crystal	symmetry	system	method	remark	result
AlN(0001), with three F for every four top Al atoms	-	O atom (bonded to C) of intact adsorbed CO, coverage 1.00 per nm²	PBEsol ΔSCF on r2SCAN+rVV10 geometries	its lab check passed, but had no case like this; the slab has an unscreened polarization field; the slab's own field lowers the top's lines by roughly 0.55 eV against the substrate's; a bond of the surface opens; less sure, as electrons probably drifted into a level that the hole pulls down	O 1s binding energy (referenced to the vacuum level of the adsorbate-free surface, calibrated to one measured line) 541.49 eV
diamond-cubic Ge	Fd-3m	In on Ge's site next to a vacancy of Ge, net spin 1 μB at charge 0 and 0 μB at charge -1	HSE06 + one-dimensional multiphonon theory	it has rearranged away from the named sites; a lower electronic state was found; the spin is unsure; depends on the cell's size; from an extrapolated curve; other routes probably dominate; such values missed their lab check badly, and real capture can be far faster	direct multiphonon-emission cross section for valence-band hole capture at 300 K, q = -1 2e-15 cm²; direct multiphonon-emission cross section for valence-band hole capture at 150 K, q = -1 7.7e-16 cm²; direct multiphonon-emission cross section for valence-band hole capture at 450 K, q = -1 3.8e-15 cm²; hole trapping coefficient at 300 K via direct multiphonon emission, trap charge state -1 prior to capture 3.8e-08 cm³/s; activation energy of the hole capture cross section near 300 K for charge state -1 0.04 eV
beta-Ga2O3	C2/m	Li on Ga's site next to N on O's site, charge +1, spin 1, on the Ga site with 4 O at a mean 1.84 Å and the O site with 3 Ga at a mean 1.91 Å, about C1 symmetry, nucleus: O with 1 N at 1.27 Å, 1 Li at 1.92 Å and 1 Ga at 1.99 Å, 1.27 Å from the atom with the most spin	PBEsol on HSE06 geometries	-	¹⁷O hyperfine coupling (A_xx + A_yy + A_zz)/3 -12.0 MHz; axial component of the ¹⁷O hyperfine tensor, (A∥ − A_iso)/2 17.9 MHz; C_Q(¹⁷O) -8.29 MHz; net unpaired spin inside the atomic Voronoi polyhedron 0.412 electrons
interstitial O near the interface of Al2SiO5 on GaN(0001)	-	1.3 Å into the amorphous Al2SiO5 from interface 2, the N face, (000-1), of GaN against Al2SiO5, bonded to 2 Al + 1 Si at charge +2, bonded to 3 Al at charge -2	HISS	one site in one model; includes a wider rearrangement of the stack; the defect moves or rebonds away from this site; its depth differs with its charge; the same calculation in HSE06 missed its lab check	U_eff (q = -1) -2.27 eV
reaction CoCp(CO)2* → Co(CO)2* + (Cp)* on Co/Si-terminated CoSi(100) precovered with 5.1 I per nm²	-	in-plane cell area 1.56 nm²	rev-vdW-DF2	this method missed its lab check on clean surfaces' barriers; DFT didn't follow the whole path	energy barrier for the surface reaction from the adsorbed initial state 1.40 eV; apparent activation barrier, referenced to the gas-phase reactant 0.83 eV
amorphous phase of GeSe2	-	reaction Se-Se + HCl → Se-Cl + H-Se of one molecule with one Se-Se bond, at one 2.35 Å bond picked as typical, with the attacked Se bonded to 1 Se and 1 Ge, and the leaving Se to 1 Se and 1 Ge at an angle of 99° to the bond, at the transition state	r2SCAN+rVV10	a learned potential made the glass; other bonds change too	partial charge of the attacked selenium from Bader analysis -0.13 e; net atomic charge of the leaving Se from Bader analysis -0.56 e; atoms-in-molecules (AIM) net charge of the molecule's chlorine -0.51 e; AIM charge on the hydrogen atom being transferred 0.30 e
SiH2CH3 adsorbed on Si-terminated MnP-type RhSi(011) (axes b < a < c) precovered with 4.4 CH2CHCH2 per nm²	-	in-plane cell area 1.58 nm²	RPBE//rev-vdW-DF2	the same calculation in rev-vdW-DF2 missed its lab check on clean surfaces	ΔE_form with CH4, SiH4 and H2 gases as the energy reference 1.16 eV; adsorption energy relative to that on the clean surface (positive = destabilized) 1.40 eV
amorphous In-Ga-Zn oxide (In:Ga:Zn = 5:1:3)	-	O atom (bonded to 4 In; 3.85 Å from the defect) at interstitial H (charge +1; as a hydroxyl; nearest metals In at 2.5 Å, In at 2.6 Å, Zn at 2.6 Å, In at 2.7 Å and Zn at 2.7 Å)	DFT (r2SCAN)	not checked against measurements; a learned potential made the glass; without the cell's charged background, about 0.2 eV higher per unit of positive charge; with the core hole its sign may differ	initial-state O 1s core-level shift (CLS) from the mean O binding energy in the defect-free film 0.31 eV; defect-induced initial-state shift in the O 1s binding energy of the same atom 0.17 eV
post-reaction complex of the gas-phase protolysis NbH2F3 + H2 → NbH3F2 + HF	-	calculated as a singlet	ωB97X-D3(BJ)	-	H–F distance (bond formed in the reaction) 0.93 Å; bond order (Mayer) of the H–F bond formed on going from reactants to products 0.93
the reaction SiHCl3* → SiHCl2* + Cl* on Si-terminated C54-TiSi2(111) precovered with 10.3 Cl per nm²	-	1.36 nm² cell	optB88-vdW//rev-vdW-DF2	the same calculation in rev-vdW-DF2 missed its lab check on clean surfaces' barriers; the surface itself rearranges; the layer rearranges into a lower form than its reference; the layer has a lower arrangement that the search missed; counts from the reactant's rearranged layer; the top may be too high, as its layer is in a higher form than the reactant's; may include a further rebuilding of the surface	energy barrier for the surface reaction from the adsorbed initial state 2.30 eV
stibnite Sb2S3	Pnma	palladium interstitial	DD-RSH-CAM	a lower state may be missing; a further charge may be stable; this method missed its lab check	lowest charge state that is stable -2 e
amorphous phase of In-Ga-Zn-O with 2:1:3 cation stoichiometry	-	O atom (of a hydroxyl; neighbours In at 2.20 Å (which has 6 O), In at 2.20 Å (5 O), In at 2.48 Å (4 O); H at 0.967 Å; 0.97 Å from the defect) at interstitial H (charge -1; as a hydroxyl; nearest metals In at 2.5 Å, In at 2.5 Å, Zn at 2.9 Å, In at 2.9 Å and Zn at 3.0 Å)	HSE06 on r2SCAN geometries	such values missed their lab check; a learned potential made the glass; metals trap two of the electrons, and in HSE06 such forms are almost never as stable as charge +1; includes a lasting rearrangement of the glass	¹⁷O NMR quadrupolar coupling parameter C_Q -6.98 MHz; η (EFG) 0.60